HSE06 on r2SCAN+rVV10 geometries gives monoclinic (P21/c) HfO2 with Ta on 6.25% of cation sites and N on 3.12% of anion sites (zero stress, one Hf30Ta2O62N2 special quasirandom structure (SQS)) (remark: not checked against measurements) a calculated energy band gap (counting any defect levels) of 4.96 eV.

r2SCAN+rVV10 predicts that wurtzite AlN co-doped with Mg (16.7% of cation sites) and Ta (8.33% of cation sites) ((0001) growth plane, +3% biaxial strain, disorder represented by a single quasi-random Al36Mg8Ta4N48 supercell) (remark: the same calculation in HSE06 missed its lab check) has a calculated energy band gap (counting any defect levels) of 2.46 eV.

LDA gives rutile-phase TiO2 containing 1 Mg in place of Ti and 1 vacant O site per 8 formula units ((101) epilayer commensurately strained on IrO2, most stable atomic arrangement identified, sp. gr. P1) (remark: not checked against measurements; for one orientation of the dopants) a calculated energy band gap of 2.18 eV.

HSE06 on r2SCAN+rVV10 geometries gives polar orthorhombic (Pca21) ZrO2 with Ta on 3.12% of the cation sites and N on 1.56% of the anion sites (zero stress, one Zr31TaO63N SQS supercell, best unconstrained minimum-energy path found for switching 32 f.u.) a calculated energy band gap (at the transition state) of 5.23 eV.

r2SCAN+rVV10 gives the 180° domain wall on (100) in polar orthorhombic (Pca21) Hf0.5Zr0.5O2 (with the tetragonal pattern kept and the polar layers shifted by half a cell, cations ordered in planes that alternate along c) (remark: not checked against measurements) a calculated energy band gap (of a single domain, on the supercell's k-mesh) of 4.51 eV, a calculated energy band gap (with the walls, on the supercell's k-mesh) of 4.49 eV, a ΔE_VBM relative to a single domain of 0.00 eV and a change in conduction band minimum from the single-domain value of -0.02 eV.

r2SCAN gives Sn:HfO2, tetragonal P42/nmc, 6.25% cation-site substitution with 3.12% O-site vacancies that are not charge-compensated (zero stress, one Hf30Sn2O62 special quasirandom structure (SQS)) (remark: not checked against measurements) a calculated energy band gap (counting any defect levels) of 3.35 eV.

r2SCAN+rVV10 predicts that the 180° domain wall on (21-30) in wurtzite CdS (an IDB* with a kink every 2½ cells, whose step moves those kinks) (remark: not checked against measurements; small changes of the gap are unreliable) has a calculated energy band gap (of a single domain, on the supercell's k-mesh) of 1.61 eV, a calculated energy band gap (with the walls, on the supercell's k-mesh) of 1.63 eV, a ΔE_VBM relative to a single domain of 0.01 eV and a change in conduction band minimum from the single-domain value of 0.03 eV.

DD-PBE0 on r2SCAN+rVV10 geometries predicts that TiO2 in its rutile form (P21/c film, (101) orientation, in-plane lattice interpolated 25% from unstrained toward RhO2) (remark: not checked against measurements) has a calculated energy band gap of 3.01 eV.

HSE06 on r2SCAN+rVV10 geometries predicts that Pca2₁ HfO2 ((011) film, biaxial strain ε = 0%, uniform switching, spacer layer becoming polar and polar layer becoming spacer) has a calculated energy band gap (at the transition state) of 6.43 eV.

r2SCAN predicts that Pca2₁ ZrO2 with 6.25% Y on cation sites, compensated by vacancies on 1.56% of O sites ((001) growth plane, +2% biaxial strain, disorder represented by a single quasi-random Zr30Y2O63 supercell) (remark: not checked against measurements) has a calculated energy band gap (counting any defect levels) of 3.80 eV.

DD-PBE0 on r2SCAN+rVV10 geometries gives La/Ga co-doped CaTiO3 perovskite (1 La replacing Ca and 1 Ga replacing Ti per 8 f.u.) (SQS, no configurational averaging, zero stress, space group: P1) (remark: not checked against measurements) a calculated energy band gap of 3.93 eV.

HSE06 gives wurtzite GaN co-doped with Ca (25% of cation sites) and Zr (25% of cation sites) (zero stress, one Ga24Ca12Zr12N48 special quasirandom structure (SQS)) (remark: this method missed its lab check) a calculated energy band gap (counting any defect levels) of 2.55 eV.